Calculations on NaLiWCl6 in P-31c with HSE yield a sizes of the largest moments within atomic spheres (W) of 1.24 μB.

Calculations on RbPbCo2Br8 in R-3 with HSE yield a sizes of the largest moments within atomic spheres (Co) of 2.60 μB, a sizes of the largest moments within atomic spheres (Pb) of 0.12 μB and a sizes of the largest moments within atomic spheres (Br) of 0.11 μB.